optB88-vdW//rev-vdW-DF2 gives the surface step MoF2* + H* → MoF* + HF* on the (110) face of molybdenum (remark: the same calculation in rev-vdW-DF2 missed its lab check; a lower path, on which other bonds change too, may exist) an activation energy relative to the separately adsorbed reactants of 2.29 eV. LC-ωPBE-D3(BJ)/SMD//B3LYP-D4 with no outer waters predicts that the aqueous conversion of [B(HPO4)(OH)2]⁻ (trigonal planar, singlet, ligand bound by 1 phosphoryl O, protonated at phosphoryl O) to [B(HPO4)(OH)2(H2O)]⁻ (tetrahedral, singlet, ligand bound by 1 phosphoryl O, protonated at phosphoryl O) (balanced by liquid water; ligand, in any protonation state: phosphate) (remark: not checked against measurements) has a standard Gibbs free energy change at 25 °C of 31.5 kJ mol⁻¹. LC-ωPBE-D3(BJ)/SMD//B3LYP-D4 predicts that the aqueous cleavage of the Si-O bond of Si-OH at a corner of the cube Si8O12, whose other corners bear H (a cluster model of SiO2) by HF with H3O⁺ (3 additional explicit water molecules, 1 M preassociated etchant, associative pathway) (remark: this method missed its lab check; in ωB97M-V/SMD it lies below a neighboring minimum, so is no barrier from that side) has a G_rel of the 2nd TS (H transfer, 25 °C, reference: reactants at infinite separation) of 35.4 kJ mol⁻¹. HSE06 on r²SCAN geometries gives an O atom (bonded to 3 Ga at 1.83 to 1.90 Å) in amorphous Ga-Zn-O with Ga:Zn = 5:1 (undefected host, quenched structure no. 1) (remark: such values missed their lab check; a learned potential made the glass) a ¹⁷O quadrupole coupling C_Q (eQV_zz/h) of 6.81 MHz. r²SCAN+rVV10//rev-vdW-DF2 predicts that COOH(ads) → CO2(ads) + H(ads) on Si-terminated Mo5Si3(110) (remark: not checked against measurements) has a ΔE_r (each adsorbed species calculated separately) of -0.37 eV. rev-vdW-DF2 gives the reaction of adsorbed cyclo[CH(O)CH2CHCHCHCH] with adsorbed O to adsorbed cyclo[CCHCH2CH(O)CHCH] and OH on Ru(10-15) (remark: this method missed its lab check) an activation energy relative to the separately adsorbed reactants of 1.34 eV. r²SCAN+rVV10 predicts that the band of the antisymmetric C-H stretch of CH3 bonded to N (one mode per cell) at the reacting site after the step SiMe3(NMe2) → SiMe3* + NMe2* on bare α-Al2O3(0001) (1.4 nm² cell) (remark: not checked against measurements; the product may have lower forms) has an infrared intensity per cell for polarization perpendicular to the surface of 6.4 km/mol. ωB97M-V//ωB97X-D3(BJ) gives the gas-phase electron-impact dissociative ionization e + MoOF → MoO⁺ + F + 2e (remark: not checked against measurements; a ground state's spin is unsure) a thermochemical onset at 0 K of 13.55 eV. harmonic transition-state theory on RPBE//rev-vdW-DF2 gives the elementary step SiH2I2* → SiHI2* + H* on the Si-terminated (210) surface of HfSi (cell with b < c < a) (remark: an adsorbate has partly split; it probably has a faster way to split) a log10 of the reverse rate coefficient in s⁻¹ per surface site at 300 °C, for unit coverages of the reacting species of 8.8. RPBE//r²SCAN+rVV10 gives the etch reaction NiF2(s) + HCl(g) → NiFCl(g) + HF(g) of bulk solid NiF2 (P42/mnm) (remark: only r2SCAN+rVV10 has a lab check's verdict) a net reaction energy per atom removed of 1.00 eV. DD-PBE0 on HSE06 geometries gives interstitial W in diamond cubic Si (Fd-3m) (charge +1, spin 1/2, about C3v symmetry, nucleus: Si with 4 Si at 2.34 to 2.47 Å and 1 W at 2.44 Å, 2.44 Å from the atom with the most spin, mean of 3 alike) (remark: sensitive to the k-mesh; the isotropic part lacks core polarization) a Si-29 contact hyperfine constant of 2.74 MHz and an anisotropic ²⁹Si hyperfine constant b (A∥ = a + 2b) of -1.72 MHz. transition-state theory on rev-vdW-DF2//r²SCAN+rVV10 predicts that the reaction O-H* + Ru(EtCp)2 → O-Ru(EtCp)* + EtCpH (Ru(EtCp)2 = bis(ethylcyclopentadienyl)ruthenium) on (0001) face of 4H-SiC with a single OH on every outermost silicon (0.98 nm² supercell, gas pressure 10 Pa) (remark: this method missed its lab check on sticking probabilities; a higher saddle may lie on the way; crowded by its periodic images; on the hexagonally stacked one of this polytype's two terraces; the saddle covers only part of the step) has an Arrhenius activation energy of the reaction from the adsorbed state at 250 °C of 2.77 eV, a log10 of the rate constant from the adsorbed state in s⁻¹ at 250 °C of -15.2, a log10 of the reverse rate constant in s⁻¹ at 250 °C of 10.9 and a decadic logarithm of the reaction probability per incident molecule at 250 °C of -27.0. transition-state theory on r²SCAN+rVV10 predicts that the reaction [C2H3O2]* + Ru(cymene)(chd) → [C2H3O2]Ru(cymene)* + chd (Ru(cymene)(chd) = (1,3-cyclohexadiene)(p-cymene)ruthenium) at a full inhibitor layer of acetic acid (bound by AcOH + OH* → C2H3O2* + H2O; 0.7 per nm²) on methylated amorphous SiO2 as a model for SiOCH, with 2.8 Si–CH3 nm⁻² and 1.4 OH nm⁻² (1.45 nm² supercell, gas pressure 10 Pa) (remark: not checked against measurements; from a constrained structure, not a true saddle; one patch of a glass that a learned potential made; the constraint may raise the top; the slab may have a lower form; the true top may be higher; with estimated vibrations) has a log₁₀ of the net reaction rate per surface site (s⁻¹) at 150 °C, side reactions ignored of -34.2, a log₁₀ of the net reaction rate per surface site (s⁻¹) at 250 °C, side reactions ignored of -28.2 and a log₁₀ of the net reaction rate per surface site (s⁻¹) at 350 °C, side reactions ignored of -24.2. PBE0-D3(BJ)//ωB97X-D3(BJ) gives the OH⁺ + S + 2e⁻ fragmentation channel of gas-phase S(OH) under electron ionization (remark: not checked against measurements) a thermochemical onset at 0 K of 16.26 eV. r²SCAN-D4//ωB97X-D3(BJ) gives NH2⁻ formation from gaseous AsH2(NH2) by electron-induced ion-pair dissociation, leaving AsH2⁺ (remark: not checked against measurements) a thermochemical onset at 0 K of 11.64 eV. ωB97X-D3(BJ) gives gaseous SnH2(vinyl)⁺ (singlet, cation of: dihydrido(vinyl)tin) a Sn–H interatomic distance (central atom to ligand) of 1.681 Å, a Sn–C interatomic distance (central atom to ligand) of 2.052 Å, a C-Sn-H bond angle (min.) of 117 deg, a largest angle subtended at Sn by C and H of 124 deg and a θ(H–Sn–H) of 119 deg.